## hexagonal In2Rh (space group P-62m, No. 189), (10-10)-oriented surface, 6.4 Å film
hybrid DFT (HSE06) results
calculated band gap: 0.0 eV

## tetragonal Nb2Ta5 (space group I4/mmm, No. 139)
DFT-PBEsol results
lowest optical phonon at the zone centre (negative if imaginary): 44.45 cm⁻¹

## monoclinic SnRh5 (space group C2/m, No. 12), (010)-oriented surface, 3.9 Å film
DFT (LDA) results
density of states within about 0.2 eV of the Fermi level: 2.048 states/eV per atom

## hexagonal chromium disilicide, Sn on the Cr site, 1 in 9
HISS results
calculated gap between filled and empty levels: 0.059 eV

## elemental silicon-III, neutral O at an interstitial site, 32-atom cell
GFN1-xTB (tight binding) results
calculated gap between filled and empty levels: 0.000 eV

## monoclinic Cu2UP2O10 (space group C2/m, No. 12), Se on the O site (site 4 of 4), 1 in 20
r²SCANh results
calculated gap between filled and empty levels: 1.482 eV
net spin moment of the cell: 0.000 μB
largest spin moment on one atom: 0.767 μB

## tetragonal GaNiFeNb (space group I-4m2, No. 119), (100)-oriented surface, 5.8 Å film
hybrid DFT (HSE06) results
density of states within about 0.2 eV of the Fermi level: 0.667 states/eV per atom

## orthorhombic Al2Ti (space group Pmmn, No. 59), (010)-oriented surface, 5.6 Å film
DFT (r2SCAN) results
work function: 4.0 eV

## tetragonal CrNb4Si3 (space group I4/mcm, No. 140), (101)-oriented surface, 10.9 Å film
SOGGA results
density of states within about 0.2 eV of the Fermi level: 0.692 states/eV per atom

## hexagonal AuBaO2 (space group P6_3/mmc, No. 194), (11-20)-oriented surface, 8.4 Å film
WC results
remark: doubtful: a missing or small moment may come from starting with too little spin, or none
density of states within about 0.2 eV of the Fermi level: 1.574 states/eV per atom

## C54 Al2Ru, Te on the Al site, 1 in 32
DFT (LDA) results
remark: doubtful
net spin moment of the cell: 0.004 μB
largest spin moment on one atom: 0.000 μB

## MgLa2Ni4Ge3 (space group P-4m2)
r²SCAN+SOC results
density of states within about 0.4 eV of the Fermi level: 0.693 states/eV per atom

## Mg3ZnW4N8 (space group C2/m)
DFT-PBEsol results
volume: 10 Å³/atom

## Li4TaNbV2S8 (space group Imm2)
DFT (r2SCAN) results
remark: doubtful: the gap is so narrow that the bands may be inverted
mean electron effective mass: 0.86 m_e

## orthorhombic InRbPo (space group Cmcm, No. 63), (001)-oriented surface, 11.0 Å film
DFT (r2SCAN) results
mean distance to the nearest neighbour: 3.291 Å
distance between the film's outermost nuclei: 8.684 Å
shortest distance between two atoms: 3.042 Å

## rhombohedral ZnAg4Mg2Ba (space group R-3m, No. 166), neutral Ba interstitial, 32-atom cell
SCAN+rVV10 results
density of states within about 0.4 eV of the Fermi level: 0.409 states/eV per atom

## WRh8 (space group I4/mmm)
MACE-MPA-0 (machine-learned potential) results
formation energy: -0.1 eV/atom

## monoclinic Y4PSe2S (space group P2/m, No. 10)
DFT (LDA) results
density of states within about 0.4 eV of the Fermi level: 0.380 states/eV per atom

## tetragonal Zr2N2O (space group I4/mmm, No. 139), neutral N interstitial, 25-atom cell, from the pure elements
DFT (LDA) results
remark: doubtful: it includes the strain energy of another functional's geometry
formation energy: 2.1 eV

## Ga3NP2 (space group Imm2), (010) surface, 10.9 Å film
hybrid DFT (HSE06) results
surface energy: 0.8 J/m2

## La5As4Bi (space group R-3m)
DFT (r2SCAN) results
lattice constant a: 4.435 Å
lattice constant c: 54.76 Å
density: 6.425 g/cm³
mean distance to the nearest neighbour: 3.122 Å
shortest distance between two atoms: 3.096 Å

## Hf2Au3 (space group I4/mmm), (110) surface, 7.3 Å film
hybrid DFT (HSE06) results
work function: 4.4 eV

## monoclinic AsNbO4 (space group Pc, No. 7), neutral O vacancy defect (site 1 of 4), 24-atom cell
DFT (LDA) results
remark: doubtful
calculated widest gap near the Fermi level: 1.253 eV

## Al2VO5 (space group Cmcm), (010) surface, 9.3 Å film
DFT-PBEsol results
work function: 4.6 eV

## orthorhombic SnCr4Nb4 (space group Imm2, No. 44)
vdW-DF3-opt1 results
remark: doubtful: it includes the strain energy of another functional's geometry
energy of mixing from Nb8Sn and Cr8Sn in the I4/mmm structure: 57.30 meV/atom

## tetragonal Au2AsPO8 (space group P-4, No. 81)
vdW-DF3-opt2 results
longitudinal speed of sound in a polycrystal: 4.078 km/s
transverse speed of sound in a polycrystal: 2.381 km/s
elastic Debye temperature: 333.1 K

## tetragonal MoNbO4 (space group I-4m2, No. 119), neutral Mo antisite on the Nb site, 30-atom cell
DFT (r2SCAN) results
density of states within about 0.4 eV of the Fermi level: 0.295 states/eV per atom

## hexagonal Hf4GePN2 (space group P-6m2, No. 187)
DFT-PBEsol results
lowest optical phonon at the zone centre (negative if imaginary): 76.91 cm⁻¹

## trigonal Pd2Co3Fe (space group P-3m1, No. 164)
hybrid DFT (HSE06) results
density of states within about 0.2 eV of the Fermi level: 0.463 states/eV per atom
spin polarisation near the Fermi level: -53.68 %
largest spin moment on one atom: 3.245 μB

## D1a Ni4W
DFT (r2SCAN) results
density of states within about 0.4 eV of the Fermi level: 0.959 states/eV per atom

## HfZrTiTe6 (space group P3m1), neutral Zr interstitial, 36-atom cell
optB88-vdW results
density of states within about 0.4 eV of the Fermi level: 0.482 states/eV per atom

## monoclinic AlScY2O6 (space group P2_1/c, No. 14), (010)-oriented surface, 8.3 Å film
DFT-PBEsol results
surface energy: 1.4 J/m2